First-principles data

Formula  System  Theory  Remark  Result
rutile TiO2 supercell (8 formula units) with 2 Ga and 1 Mo substituting for Ti atoms  lowest-energy atomic arrangement found, Imm2 after optimization at zero stress, referred to ideal rutile axes a ≤ b  LDA  the same calculation in PBEsol on the r2SCAN+rVV10 structure missed its lab check  optical dielectric constant along the a axis 6.52; clamped-ion permittivity along the b axis 6.52; ε^∞_cc 7.39
Mn segregated at the fcc Rh Σ5 (310)[001] symmetric tilt GB  replacing Rh, 1.09 solute atoms per nm²  PBEsol  -  manganese solute magnetic moment 3.69 Bohr magnetons
vapor-phase conversion of TaF5 and CH3 into TaF4 and CH3F by an abstraction mechanism  -  transition-state theory with Eckart tunneling on CCSD(T)//ωB97X-D3(BJ)  not checked against measurements; strong spin-orbit coupling is left out; its basis overbinds saddles with such heavy atoms, so the barrier is probably too low  log10 of the high-pressure-limit rate constant (cm³ molecule⁻¹ s⁻¹) at 100 °C -35.6; log10 of the high-pressure-limit rate constant (cm³ molecule⁻¹ s⁻¹) at 200 °C -30.7; log10 of the high-pressure-limit rate constant (cm³ molecule⁻¹ s⁻¹) at 300 °C -27.4; log10 of the high-pressure-limit rate constant (cm³ molecule⁻¹ s⁻¹) at 400 °C -25.1
rearranged W(CF3)F5⁺ → W(CF3)F4 + F⁺ (gas phase)  -  ωB97M-V//ωB97X-D3(BJ)  not checked against measurements  fragmentation energy at 0 K 12.58 eV
uncovered monoclinic HfO2(-111)  reaction SiMe3Cl → SiMe3* + Cl* (dissociative adsorption), 1.31 nm² surface cell  rev-vdW-DF2//r2SCAN+rVV10  r2SCAN+rVV10 missed its lab check on barriers; a lower path may exist  activation energy with respect to the adsorbed reactant 0.50 eV; transition-state energy relative to the separated reactants -0.19 eV; E_a,rev 1.67 eV; ΔE‡_overall, largest rise from any state to a subsequent one 0.50 eV
α-cristobalite SiO2(101) with a single-silanol density of 4.9 nm⁻²  band of the O-H stretch of hydrogen-bonded OH bonded to Si (the higher in wavenumber of 2 such; one mode per cell) at the reacting site after the step O-SiH3* + H2O → O-SiH2(OH)* + H2 (earlier: SiH3(NiPr2) binds at O-H and loses NiPr2 as HNiPr2), cell area 1.6 nm²  PBEsol  such values missed their lab check in r2SCAN+rVV10; the product may have lower forms  harmonic frequency 3381 cm^-1
clean, atomically smooth (111) surface of body-centered cubic molybdenum  periodic surface cell of 155 Å²  PBEsol + Boltzmann transport  the same calculation in r2SCAN missed its lab check  drift-momentum loss fraction 1 − p on electron scattering (specular = 0) 0.956; surface-scattering contribution to the resistivity–thickness product per surface, thick-film limit 10.76 μΩ cm nm; complement of the specularity parameter, 1 - p, before structural relaxation (0 for specular scattering) 0.903; excess resistivity × film thickness per surface, thick-film limit, assuming completely diffuse surface scattering 11.25 μΩ cm nm
bare C54-TiSi2(001) vs. a-SiO2 (4.1 OH/nm²)  initial uptake of MoOF4 with no inhibitor, 10 Pa precursor partial pressure  transition-state theory on r2SCAN+rVV10 (no better than guessing on published processes)  this method missed its lab check on sticking probabilities; first steps on ideal surfaces, not a film's selectivity; one patch of a glass that a learned potential made; the slab has a lower form; this approach missed its lab check on selectivity; uptake on TiSi2(001) may be too high  log₁₀ of the uptake-rate ratio of TiSi2(001) to SiO2 at 250 °C 0.0; log₁₀ of the uptake-rate ratio of TiSi2(001) to SiO2 at 400 °C 0.5; log₁₀ of the uptake-rate ratio of TiSi2(001) to SiO2 at 550 °C 1.1
bare Cu(111)  Mo atom (bonded to 2 O and 2 Cl, and to 2 Cu of the surface) of intact adsorbed MoO2Cl2, coverage 1.14 per nm²  r2SCAN on r2SCAN+rVV10 geometries  partly dissociated, with a bond stretched by over 18%; at best metastable, as a reacted form is lower  Mo Bader charge (ground state) 1.99 e; final-state Bader charge of Mo, including the core-hole charge 1.55 e; gain in QTAIM electron population of the adsorbate due to the core hole (exaggerates the charge transfer) 1.17
Si–Si bond breaking by HF attack on SiH2(OH)-SiH(SiH3)2 in water (cluster model for Si)  microsolvated by 3 extra waters, 1 mol/L etchant, associative route  DLPNO-CCSD(T)/CBS//B3LYP-D4 plus ωB97M-V/SMD solvation  this method missed its lab check; the change with temperature is unreliable  log10 of the Eyring rate constant per bond (s⁻¹) at 80 °C and 1 M etchant 0.3
t-ZrO2 (101) slab in vacuum (P42/nmc, 8 cation layers)  indexed with a = 3.6 Å, b = 3.6 Å, c = 5.2 Å, no adsorbates  one-shot HSE06 on r2SCAN+rVV10 orbitals and geometries  this method missed its lab check; the k-mesh can miss a band edge  ionization energy (IE) from the bulk VBM to the mean vacuum level of the two faces 8.27 eV
aqueous [In(CH2N5)(CH3N5)(OH)(H2O)3]⁺ ion  octahedral, singlet, ligand bound by 2 ring N, protonated at ring N; ligand, in any protonation state: 5-aminotetrazolate  B3LYP-D4/C-PCM with no outer waters  -  shortest bond length from In to the ligand's ring N 2.200 Å; longest bond length from In to the ligand's ring N 2.250 Å; In–O distance to the hydroxido ligand 2.064 Å; shortest In–OH2 bond length 2.273 Å; largest In–O_w bond distance 2.298 Å